Computed values

Task: estimate the r2SCAN molecular dynamics result for the recoil ejection of H from the surface of initially bare Ge(100), with buckled dimers (p(2×2)), then modified (added HF: 4.7 per nm²) (kick along the outward normal to the H atom, which has 1 H-Ge bond to the surface and lies 0.16 Å below the highest atom, 1.28 nm² cell at 0 K, one trajectory after a recoil of 3.387 eV).
Answer: greatest force pulling the H back 2.93 eV/Å, rise of the H at the greatest force 0.53 Å, angle of its flight from the normal (as the H comes clear) 7 degrees, kinetic energy of its lateral motion (as the H comes clear) 0.00 eV, kinetic energy of the slab (as the H comes clear) 0.04 eV and largest displacement in the slab (as the H comes clear) 0.04 Å

Task: estimate the r2SCAN molecular dynamics result for the recoil ejection of H from the surface of InP(100)-(2×2), ending in P dimers with one H each (outermost H atom with 1 H-P bond to the surface, 3.532 eV recoil along the outward surface normal, 1.39 nm² cell, 0 K, single trajectory).
Answer: greatest force pulling the H back 3.24 eV/Å, rise of the H at the greatest force 0.53 Å, angle of its flight from the normal (as the H comes clear) 17 degrees, kinetic energy of its lateral motion (as the H comes clear) 0.02 eV, kinetic energy of the slab (as the H comes clear) 0.07 eV and largest displacement in the slab (as the H comes clear) 0.08 Å